Task: estimate the GGA-PBEsol result for Sc2AlSi3 (Amm2) (wavelength: 633, thickness: 10).
Answer: chroma 4, solar absorption efficiency of a flat surface 40 %, luminous transmittance in daylight (10 nm film) 20 %, hyperbolic window width ΔE 0.00 eV, difference in reflectivity between polarization directions at a wavelength of 633 nm 9 points and average C_abs/V of a small sphere in water (λ = 400–700 nm) 12.5 μm² per μm³

Q: What does r²SCAN give for Ni5InP (P4/mmm) (wavelength: 633, thickness: 10)?
A: The chroma is 5, the solar absorption efficiency of a flat surface is 37 %, the luminous transmittance in daylight (10 nm film) is 26 %, the hyperbolic window width ΔE is 0.00 eV and the difference in reflectivity between polarization directions at a wavelength of 633 nm is 3 points.